Simulation summary

Calculations on gaseous FeI3 (name: iron triiodide) with G0W0@ωB97X-D3(BJ)//ωB97X-D3(BJ) (remark: not checked against measurements) yield an IE of occupied level 13, numbered from the top with degenerate levels merged of 15.2 eV, an IE of occupied level 14, numbered from the top with degenerate levels merged of 15.6 eV, an IE of occupied level 15, numbered from the top with degenerate levels merged of 20.9 eV, an IE of occupied level 16, numbered from the top with degenerate levels merged of 21.3 eV, an IE of occupied level 17, numbered from the top with degenerate levels merged of 21.4 eV and an IE of occupied level 18, numbered from the top with degenerate levels merged of 21.6 eV.

With HSE06 ΔSCF on r2SCAN+rVV10 geometries, we obtain for a surface Si atom (bonded to F and 2 Si, and to C of the adsorbate; 1.3 Å below the adsorbate-free surface's top heavy atom) beside reacted hexafluoroacetylacetone (enol) (inserted into a surface Si-Si bond) on fluorine-passivated Si(100)-2×1 surface with a single F on every dimer atom (at a coverage of 0.85/nm²) (remark: its lab check passed, but had no case like this; other products may be lower) an EB(Si 2p3/2) (adsorbate-free surface E_vac = 0, calibrated to one experimental line) of 107.28 eV and a Si 2p3/2 CLS relative to the substrate component of 1.56 eV.

Calculations on an O atom (bonded to 4 Zn; 3.50 Å from the defect) at interstitial H (charge -1; as H on metal; nearest metals Zn at 1.7 Å, Zn at 1.7 Å, Zn at 2.2 Å, Zn at 2.8 Å and Zn at 3.4 Å) in amorphous Ga-Zn oxide (Ga:Zn = 1:5) with r²SCAN (remark: such values missed their lab check; a learned potential made the glass; usually not the lowest form at this charge) yield a C_Q(¹⁷O) of -1.51 MHz and a ηQ of 0.76.

With rev-vdW-DF2, we obtain for the band of the antisymmetric C-H stretch of CH3 bonded to O (2 modes per cell) at the reacting site before the step OMe* → O* + CH3* (earlier: OMe is adsorbed alone) on bare Rh(111) surface (cell covering 1.0 square nanometres) (remark: not checked against measurements) an IR intensity per cell with the field normal to the surface of 0.0 km/mol.